| compound | system | theory | remark | adsorption energy (negative if bound) [eV] |
|---|---|---|---|---|
| Mo(CH2CHCH2)Cp(CO)2 adsorbed on Mo(110) precovered with 9.1 O per nm² | lateral cell area: 1.75 nm² | rev-vdW-DF2 | this method missed its lab check on clean surfaces | -3.39 |
| Si2Cl6 adsorbed on GaN(0001), with NH2 on three in four of the top Ga atoms and NH3 on the rest | coverage 0.95 per nm², intact | r2SCAN+rVV10 | not checked against measurements; the slab has an unscreened polarization field; at best metastable, as a reacted form is lower in r2SCAN+rVV10 | -0.52 |